First-principles data

r²SCAN predicts that a (100)-oriented surface of orthorhombic In3AsSb2 (Cmc21, orthorhombic) (8.7 Å slab) has an E_surf of 0.40 J/m².
PBEsol gives a sheet of MgZnBi a DOS near E_F (about ±0.4 eV) of 0.230 states/eV per atom.
AM05 gives tetragonal tungsten indium oxide WInO4 (I41/a, tetragonal) (remark: doubtful: it includes the strain energy of another functional's geometry) a ΔE_f of -1.81 eV per atom.
PBEsol gives platinum replacing iridium (4-fold site) in tetragonal lanthanum iridium silver antimonide La2Ir3AgSb4 (P-4m2, tetragonal) (site fraction 1/12) a DOS near E_F (about ±0.4 eV) of 0.439 states/eV per atom.
vdW-DF-C09 predicts that rhombohedral Sr-La-Mg-In compound Sr3LaMgIn3 (R3m, rhombohedral) (remark: doubtful: it includes the strain energy of another functional's geometry) has a ΔE_f of -0.44 eV per atom.
B3PW91 predicts that tetragonal copper mercury aluminum selenide CuHg2AlSe4 (I-4, tetragonal) has a mean atomic volume of 25.6 Å^3/atom.
LDA gives a (010)-oriented surface of orthorhombic MgPb2SSe2 (Imm2, orthorhombic) (8.8 Å slab) an electron affinity χ of 3.86 eV.
MACE-MPA-0 (machine-learned potential) predicts that tetragonal rubidium sodium rhenium oxide RbNa2ReO4 (I-4, tetragonal) has a mean atomic volume of 17.3 Å^3/atom.
PBEsol predicts that zirconium replacing tantalum in tetragonal Ta-Pt-In compound Ta2Pt9In (P4/mmm, tetragonal) (site fraction 1/4) has a DOS near E_F (about ±0.4 eV) of 0.484 states/eV per atom.
PET-OMAD-S (machine-learned potential) predicts that a neutral Si vacancy (site 1 of 2) in Ti2Si3 (Fmmm) (30-atom cell, Si-rich) has a ΔE_f of 1.52 eV.
rev-vdW-DF2 gives hydrogen replacing oxygen in cubic antiperovskite Ca3GeO (Pm-3m, cubic) (site fraction 1/7) (remark: doubtful: it includes the strain energy of another functional's geometry) a substitution energy of 6.52 eV.
BEEF-vdW predicts that yttrium replacing barium (13-fold site) in tetragonal Ba-La-Rh compound Ba2LaRh (P4/nmm, tetragonal) (site fraction 1/16) (remark: doubtful: the moment doesn't fit the electron count, so bands are partly filled on this k-mesh) has a computed HOMO-LUMO energy gap ΔE_HL of 0.000 eV.
rev-vdW-DF2 predicts that a (010)-oriented surface of orthorhombic yttrium platinum silicide Y2PtSi (Amm2, orthorhombic) (5.9 Å slab) (remark: doubtful: it includes the strain energy of another functional's geometry) has an E_surf of 1.59 J/m².
MS-B86bl gives Sc9Al3N2 (P-3m1) a DOS near E_F (about ±0.4 eV) of 0.763 states/eV per atom.
HSE06 gives a (110)-oriented surface of orthorhombic cadmium mercury selenide Cd3HgSe4 (Pmn21, orthorhombic) (11.3 Å slab) a computed minimum vertical band gap of 1.870 eV.
r²SCAN predicts that Zn substituting for Ag in BaSr2Ag6 (P6/mmm) (1 in 18) has a DOS near E_F (about ±0.4 eV) of 0.417 states/eV per atom.
PBEsol gives the (100) surface of BaSrCdAs2 (Cmc21) (9.0 Å film) a computed band-gap energy of 0.62 eV.
PBEsol gives a neutral arsenic-on-aluminum antisite defect in orthorhombic In3AlAs2Sb2 (Fmm2, orthorhombic) (32-site supercell, all Δμ = 0 relative to the elemental phases) a ΔE_f of 1.63 eV.
r²SCAN gives a (001)-oriented surface of orthorhombic calcium vanadium nitride Ca3VN3 (Cmcm, orthorhombic) (10.0 Å slab) an E_surf of 0.94 J/m².
r²SCAN predicts that a (11-20)-oriented surface of rhombohedral Co-Cu compound CoCu (R-3m, rhombohedral) (3.7 Å slab) has an E_surf of 2.19 J/m².
LDA gives antimony replacing lead (site 4 of 4) in monoclinic MgPb4S2Se3 (Cm, monoclinic) (site fraction 1/12) (remark: doubtful: it includes the strain energy of another functional's geometry) a substitution energy of 1.41 eV.
WC predicts that calcium replacing barium in orthorhombic barium silver antimonide BaAg2Sb2 (Cmme, orthorhombic) (site fraction 1/6) has a DOS near E_F (about ±0.4 eV) of 0.298 states/eV per atom.
HSE06 gives hexagonal Tl3BO3 (P63/m, hexagonal) a computed width of the largest electronic gap close to E_F of 2.113 eV and a computed HOMO-LUMO energy gap ΔE_HL of 2.113 eV.
r²SCAN predicts that the (110) surface of NaO (Cmce) (4.3 Å film) has an electron affinity χ of 0.93 eV.
HSE06+D3(BJ) gives a neutral selenium vacancy (site 3 of 5) in monoclinic Nb2W2S3Se5 (Pm, monoclinic) (24-atom simulation cell) a DOS near E_F (about ±0.4 eV) of 0.281 states/eV per atom.
r²SCAN predicts that hexagonal Mg-Rh-Cu-In compound Mg3RhCu2In3 (P-62m, hexagonal) (remark: doubtful) has a DOS near E_F (about ±0.2 eV) of 0.339 states/eV per atom.
r²SCAN predicts that a (100)-oriented surface of orthorhombic strontium indium phosphide SrInP (Pnma, orthorhombic) (3.7 Å slab) has a mean nearest-neighbour (NN) spacing of 2.587 Å, a film thickness measured between the outermost atomic centers of 1.665 Å and a smallest interatomic separation of 2.429 Å.
PBEsol gives the (001) surface of TiAu2Zn2 (Cmcm) (6.5 Å film) a work function Φ of 4.49 eV.
PBEsol predicts that the (010) surface of Ca3Pd2Sn3 (C2/m) (11.5 Å film) has a work function Φ of 4.01 eV.
PBEsol gives orthorhombic Hf-Fe-Al compound HfFe2Al (Immm, orthorhombic) a DOS near E_F (about ±0.4 eV) of 1.018 states/eV per atom, a spin polarization near the Fermi level of -48.19 %, a G_H of 103.0 GPa, a Hill Young's modulus E_H of 261.1 GPa, a highest spin moment of any atom of 0.513 μB and a Hill-averaged Poisson ratio of 0.268.
r²SCAN predicts that a neutral aluminum-on-arsenic antisite defect in rhombohedral Al3GaSb3As (R3m, rhombohedral) (32-atom simulation cell) has a mean radial shift ⟨Δr⟩ of the defect's first neighbours (negative if inward) of 0.062 Å and a maximum host-atom displacement of 0.092 Å.
LDA predicts that hexagonal iron gallium sulfide Fe2Ga2S5 (P63/mmc, hexagonal) (remark: not the ground state) has a DOS near E_F (about ±0.4 eV) of 0.662 states/eV per atom, a spin polarization near the Fermi level of -64.71 % and a highest spin moment of any atom of 3.376 μB.